[r²SCAN] N vacancy near the interface of SiO2 on polar GaN surfaces, 5.9 Å into the GaN from interface 2, the N face, (000-1), of GaN against SiO2 (remark: one site in one model; shallow levels aren't counted): charge state stable throughout the band gap of GaN = 1 e